Simulation summary

## intermetallic HfIr7 in Fm-3m, iridium-193 Mössbauer spectra
r2SCAN meta-GGA results
mean isomer shift against Ir metal: 0.18 mm/s

## intermetallic Rh5Ir4Cu in P4/mmm, iridium-193 Mössbauer spectra
r2SCAN meta-GGA results
mean isomer shift against Ir metal: 0.51 mm/s

## V2Ir9Cu in P4/mmm, 193Ir Mössbauer spectrum
r2SCAN meta-GGA results
mean isomer shift against Ir metal: 0.56 mm/s

## W2Rh3Ir3 in Amm2, 193Ir Mössbauer spectrum
r2SCAN meta-GGA results
mean isomer shift against Ir metal: 0.69 mm/s

## rhodium iridium sulfide (Rh2Ir3S8) in C2/m, iridium-193 Mössbauer spectra
r2SCAN meta-GGA results
mean isomer shift against Ir metal: -0.40 mm/s

## intermetallic La7Ir2Sn2 in Imm2, iridium-193 Mössbauer spectra
r2SCAN meta-GGA results
mean isomer shift against Ir metal: 2.85 mm/s

## intermetallic TiIr6Zn5 in Cmmm, iridium-193 Mössbauer spectra
r2SCAN meta-GGA results
mean isomer shift against Ir metal: -0.75 mm/s

## intermetallic CoIr3 in P4/mmm, iridium-193 Mössbauer spectra
r2SCAN meta-GGA results
mean isomer shift against Ir metal: 0.26 mm/s

## strontium iridium oxide (SrIrO3) in P-1, iridium-193 Mössbauer spectra
r2SCAN meta-GGA results
mean isomer shift against Ir metal: -1.16 mm/s

## La3Ir7Ge2 in R-3m, 193Ir Mössbauer spectrum
r2SCAN meta-GGA results
mean isomer shift against Ir metal: 0.39 mm/s

## Mg6Ir11B6 in Pmmm, 193Ir Mössbauer spectrum
r2SCAN meta-GGA results
mean isomer shift against Ir metal: -0.38 mm/s

## intermetallic W2NiIr9 in P4/mmm, iridium-193 Mössbauer spectra
r2SCAN meta-GGA results
mean isomer shift against Ir metal: 0.40 mm/s